Simulation summary

ωB97X-D3(BJ) run on gaseous SnMe3Ph, name: trimethyl(phenyl)tin finished: distance from the tin centre to a ligand carbon atom = 2.133 Å, smallest carbon–tin–carbon angle = 108 °, maximum bond angle θ(C-Sn-C) = 111 °